r2SCAN run on CaNd2Ta2N6 (I4/mmm) finished: bulk modulus B0 = 150 GPa
r2SCAN run on Sr2Ca(PO4)2 (R-3m) finished: bulk modulus B0 = 101 GPa